Compound & Symmetry & System & Functional & Remark & Result & observed \\
\hline
Sn$_{3}$HfS$_{8}$ & P$\bar{3}$m1 & free-standing 2D crystal, 3-layer-thick film & r²SCAN+rVV10 & - & energy of cleavage 0.3 J/m² & - \\
Fe & - & (001) film, about 7 Å thick, with Co for the outermost Fe & WC & - & density of states within about 0.2 eV of the Fermi energy 1.032 states/eV per atom; spin polarisation in the vicinity of the Fermi level -43.70 %; largest local magnetic moment (spin contribution) 2.424 μB & - \\
titanium diantimonide & I4/mcm & neutral vacancy on the titanium sublattice (V$_{\mathrm{Ti}}$), supercell size: 24 atoms, chemical potential limit: Ti-rich & DFT-PBEsol & - & defect formation energy 2.1 eV & - \\
VNb$_{3}$Se$_{8}$ & P3m1 & neutral antisite vanadium on the niobium sublattice (site 3 of 3), 36-atom cell, μ$_{i}$ = μ$_{i}$(pure element) & PBE+D3(BJ) & - & defect formation energy 0.6 eV & - \\
Ag$_{2}$GeS$_{3}$ & Cmc2$_{1}$ & - & DFT-PBE & - & electron effective mass 0.11 m_0 & - \\
Cd$_{5}$Pt$_{5}$Sr$_{2}$ & Amm2 & barium incorporated on the strontium sublattice (Ba$_{\mathrm{Sr}}$), 25% Ba-doped & DFT-PBE & - & density of states within about 0.4 eV of the Fermi energy 0.406 states/eV per atom & - \\
ordered Hf$_{0.5}$Ti$_{0.5}$Si$_{2}$ & F222 & tungsten incorporated on the titanium sublattice (W$_{\mathrm{Ti}}$), sublattice concentration 1/6 & DFT-PBE & - & ΔE$_{sub}$ 0.7 eV & - \\
MnFeNi & P3m1 & neutral Ni vacancy, 27-atom cell, from the pure elements & DFT-PBEsol & doubtful: the cells may be in different spin or electronic states, so their differences needn't come from the stated change & defect formation energy 2.1 eV & - \\
3R-MoSe2 & R3m & sheet, 2 layers & MACE-MPA-0+D3(BJ) (machine-learned potential) & - & energy of cleavage 0.5 J/m² & - \\
GaIn$_{2}$Sc$_{3}$N$_{6}$ & C2/m & - & DFT (r2SCAN) & doubtful & electron effective mass 0.66 m_0 & - \\
wurtzite aluminium arsenide & - & (10$\bar{1}$0)-oriented surface, slab thickness = 7.0 Å & DFT (LDA) & - & theoretical band-gap energy 1.6 eV & bulk AlAs (F-43m): band gap 2.13 eV (indirect) \\
magnesium monoxide & Fm$\bar{3}$m & (110)-oriented surface, slab thickness = 10.5 Å & PBE0@PBE & - & theoretical band-gap energy 4.3 eV & bulk MgO (Fm-3m): band gap 7.83 eV \\
MoWN & Imma & (110)-oriented surface, slab thickness = 4.5 Å & DFT (r2SCAN) & - & work function Φ 4.2 eV & - \\
GaTeCl & Pnnm & neutral H interstitial, 24-atom cell & PBE+D3(BJ) & - & largest host-atom relaxation distance 0.724 Å & - \\
AlInO$_{3}$ & C2/m & - & MACE-MPA-0 (machine-learned potential) & - & Debye temperature from elastic constants 512.0 K & - \\
InGaAlP3 & P3m1 & Zn substituting for Ga (site 1 of 2), 1 in 6 & r²SCAN+rVV10 & doubtful: it includes the strain energy of another functional's geometry & ΔE$_{sub}$ 1.1 eV & - \\
Bh-ordered PtCo & - & (11$\bar{2}$0)-oriented surface, slab thickness = 9.4 Å & MEAM (force field) & - & specific surface energy 2.3 J/m² & - \\
MgSe$_{2}$ & P6$_{3}$/mmc & phosphorus incorporated on the selenium sublattice (P$_{\mathrm{Se}}$), sublattice concentration 1/16 & optB88-vdW & - & density of states within about 0.4 eV of the Fermi energy 0.230 states/eV per atom & - \\
A7 elemental antimony & - & (11$\bar{2}$0)-oriented surface, slab thickness = 10.9 Å & PET-OMAD-S (machine-learned potential) & - & specific surface energy 0.6 J/m² & - \\
barium hypomanganate & R$\bar{3}$m & chromium incorporated on the manganese sublattice (Cr$_{\mathrm{Mn}}$), sublattice concentration 1/4 & DFT-PBEsol & - & total spin magnetic moment of the cell 7 μB; largest local magnetic moment (spin contribution) 1.584 μB & - \\
ordered AlSb$_{0.75}$As$_{0.25}$ & P$\bar{4}$3m & - & MACE-MPA-0 (machine-learned potential) & - & bulk modulus K 56 GPa & - \\
Cu$_{4}$SrAs$_{2}$ & R$\bar{3}$m & - & PBE+D3(BJ) & - & density of states within about 0.4 eV of the Fermi energy 0.232 states/eV per atom & - \\
CaFe2P2 & I4/mmm & (101) surface, 3.6 Å film & MACE-MPA-0 (machine-learned potential) & - & specific surface energy 1.6 J/m² & - \\
NbTiC$_{2}$ & R$\bar{3}$m & zirconium incorporated on the titanium sublattice (Zr$_{\mathrm{Ti}}$), sublattice concentration 1/7 & DFT (r2SCAN) & - & density of states within about 0.4 eV of the Fermi energy 0.302 states/eV per atom & - \\
MgNiO2 & R-3m & (10-10) surface, 3.5 Å film & PBEsol+U & doubtful: it includes the strain energy of another functional's geometry & specific surface energy 2.1 J/m² & - \\
ordered W$_{0.6}$Mo$_{0.4}$ & Fmmm & (010)-oriented surface, slab thickness = 6.7 Å & DFT-PBE & - & work function Φ 4.8 eV & - \\
Ba$_{2}$F$_{2}$BrI & P4mm & - & DFT-PBEsol & - & theoretical band-gap energy 4.2 eV & - \\
GaIn$_{2}$As$_{3}$ & Imm2 & (100)-oriented surface, slab thickness = 8.4 Å & DFT-PBEsol & - & specific surface energy 0.6 J/m² & - \\
Sn$_{2}$KRbO$_{3}$ & R$\bar{3}$m & - & DFT-PBE & - & mass per unit volume 4.142 g/cm^3; mean nearest-neighbor separation 2.365 Å; length of lattice vector a 6.217 Å; c lattice constant 14.73 Å; mean K–neighbor distance (6 nearest neighbors) 3.041 Å; mean Rb–neighbor distance (6 nearest neighbors) 3.109 Å & - \\
TlTiAsSe5 & P-1 & - & DFT-PBEsol & doubtful & reciprocal of the direction-averaged inverse hole effective mass 1.106 m_0 & - \\
beta-tin Si & I41/amd & (110) surface, 11.8 Å film & WC & - & work function Φ 4.7 eV & Si (Fd-3m): work function 4.7 eV (single crystal, (110) face, clean reconstructed surface) \\
In5P2As2Sb & I-4m2 & - & MACE-MPA-0+D3(BJ) (machine-learned potential) & - & bulk modulus K 60 GPa & - \\